DFT results

formula  space group  case  theory  cell parameter a [angstrom]  unit cell dimension c [angstrom]  ⟨d⟩ from the doped site to its 6 NNs [angstrom]  relative change in mean atomic volume [%]
Ruddlesden-Popper Sr2TiO4  I4/mmm, tetragonal  lead-on-titanium substitution, 1 in 5  r2SCAN  3.955  12.60  2.111  3.572
Ti2CSb  R-3m  N substituting for C, 1 in 7  r2SCAN  3.232  20.07  2.125  -0.440